DFT results

With PET-OMAD-S (machine-learned potential), we obtain for TiGeO4 in I-4m2 (-1% biaxial strain in the (001) plane) a mean lattice thermal conductivity at 300 K of 17.37 W/(m K), a lattice thermal conductivity across the c axis at 300 K of 19.96 W/(m K), a lattice thermal conductivity along the c axis at 300 K of 12.18 W/(m K) and a mean lattice thermal conductivity at 300 K with a single isotope of each element of 17.62 W/(m K).

Calculations on sodium lutetium sulfide in R-3m with PET-OMat-S (machine-learned potential) yield a mean lattice thermal conductivity at 300 K of 3.889 W/(m K), a lattice thermal conductivity across the c axis at 300 K of 4.777 W/(m K), a lattice thermal conductivity along the c axis at 300 K of 2.113 W/(m K) and a mean lattice thermal conductivity at 300 K with a single isotope of each element of 3.899 W/(m K).

Calculations on HgNa2O2 in I4/mmm (-1% uniaxial strain along [100]) with PET-OMAD-S+D3(BJ) (machine-learned potential) yield a mean lattice thermal conductivity at 300 K of 7.310 W/(m K), a lattice thermal conductivity across the c axis at 300 K of 6.768 W/(m K), a lattice thermal conductivity along the c axis at 300 K of 8.393 W/(m K) and a mean lattice thermal conductivity at 300 K with a single isotope of each element of 7.359 W/(m K).

Calculations on lanthanum(III) oxide in R-3 with PET-MAD-S 1.6 (machine-learned potential) yield a mean lattice thermal conductivity at 300 K of 3.654 W/(m K), a lattice thermal conductivity across the c axis at 300 K of 4.247 W/(m K), a lattice thermal conductivity along the c axis at 300 K of 2.470 W/(m K) and a mean lattice thermal conductivity at 300 K with a single isotope of each element of 3.655 W/(m K).

Calculations on zincblende zinc(II) sulfide with DFT (PBEsol) (remark: doubtful) yield a mean lattice thermal conductivity at 300 K of 41.20 W/(m K). Experimentally, ZnS (F-43m) has a thermal conductivity of 27 W/(m K) (m-ZnS grade).

Calculations on delafossite copper(I) aluminate in R-3m (-1% biaxial strain in the (11-20) plane) with PET-MAD-S 1.6 (machine-learned potential) yield a mean lattice thermal conductivity at 300 K of 67.08 W/(m K), a lattice thermal conductivity across the c axis at 300 K of 56.97 W/(m K), a lattice thermal conductivity along the c axis at 300 K of 87.29 W/(m K) and a mean lattice thermal conductivity at 300 K with a single isotope of each element of 68.38 W/(m K). In the lab, unstrained CuAlO2 (delafossite, R-3m) shows a thermal conductivity of 3.5 W/(m K) (298 K, bulk material) and a thermal conductivity of 3.5 W/(m K) (298 K).

Calculations on cubic SrF2 in Fm-3m (started as fluorite) with PET-OMat-S (machine-learned potential) yield a mean lattice thermal conductivity at 300 K of 6.208 W/(m K) and a mean lattice thermal conductivity at 300 K with a single isotope of each element of 6.215 W/(m K). As measured, SrF2 (Fm-3m) has a thermal conductivity of 10.5 W/(m K) (260 K).

Calculations on AlGa2NP2 in Imm2 (at 4 GPa) with PET-OMat-S (machine-learned potential) yield a mean lattice thermal conductivity at 300 K of 34.62 W/(m K) and a mean lattice thermal conductivity at 300 K with a single isotope of each element of 35.56 W/(m K).

With DFT (PBEsol), we obtain for In2PN in P-4m2 (remark: metallic, and in good metals electrons carry most of the heat; the lattice part leaves out scattering by electrons, so may be too high) a mean lattice thermal conductivity at 300 K of 27.86 W/(m K), a lattice thermal conductivity across the c axis at 300 K of 29.89 W/(m K) and a mean lattice thermal conductivity at 300 K with a single isotope of each element of 27.94 W/(m K).

Calculations on Si2S3O in C2 with DFT (PBEsol) yield a mean lattice thermal conductivity at 300 K of 11.16 W/(m K) and a mean lattice thermal conductivity at 300 K with a single isotope of each element of 11.29 W/(m K).

Calculations on Mg2GeO4 in P-3m1 with DFT (r2SCAN) yield a mean lattice thermal conductivity at 300 K of 7.041 W/(m K), a lattice thermal conductivity across the c axis at 300 K of 5.306 W/(m K), a lattice thermal conductivity along the c axis at 300 K of 10.51 W/(m K) and a mean lattice thermal conductivity at 300 K with a single isotope of each element of 7.208 W/(m K).

With PET-OMat-S (machine-learned potential), we obtain for MgCN2 in R-3m a mean lattice thermal conductivity at 300 K of 17.02 W/(m K), a lattice thermal conductivity across the c axis at 300 K of 15.75 W/(m K), a lattice thermal conductivity along the c axis at 300 K of 19.57 W/(m K) and a mean lattice thermal conductivity at 300 K with a single isotope of each element of 17.51 W/(m K).

Calculations on zincblende mercuric telluride (-0.5% uniaxial strain along [110]) with PET-MAD-S 1.6 (machine-learned potential) yield a mean lattice thermal conductivity at 300 K of 1.356 W/(m K) and a mean lattice thermal conductivity at 300 K with a single isotope of each element of 1.360 W/(m K). As measured, unstrained HgTe (F-43m) has a thermal conductivity of 2.1 W/(m K) (293 K).

Calculations on LiNbO3-type ZnGeO3 in R3c with DFT (PBEsol) yield a mean lattice thermal conductivity at 300 K of 9.834 W/(m K), a lattice thermal conductivity across the c axis at 300 K of 9.713 W/(m K), a lattice thermal conductivity along the c axis at 300 K of 10.07 W/(m K) and a mean lattice thermal conductivity at 300 K with a single isotope of each element of 10.02 W/(m K).

Calculations on Mg2CaAsP in P-3m1 (2 + 2 superlattice) with DFT (r2SCAN) yield a mean lattice thermal conductivity at 300 K of 6.007 W/(m K), a lattice thermal conductivity across the c axis at 300 K of 6.910 W/(m K), a lattice thermal conductivity along the c axis at 300 K of 4.200 W/(m K) and a mean lattice thermal conductivity at 300 K with a single isotope of each element of 6.106 W/(m K).

Calculations on Ba2BN2Br in R-3m with PET-OMAD-S (machine-learned potential) yield a mean lattice thermal conductivity at 300 K of 1.575 W/(m K), a lattice thermal conductivity across the c axis at 300 K of 1.927 W/(m K), a lattice thermal conductivity along the c axis at 300 K of 0.870 W/(m K) and a mean lattice thermal conductivity at 300 K with a single isotope of each element of 1.579 W/(m K).